DFT results

Within HSE, the Pt 4f7/2 XPS peak of trigonal platinum ditelluride [P-3m1] is found to have a binding energy E<sub>B</sub> (E<sub>F</sub> = 0) of 71.37 eV.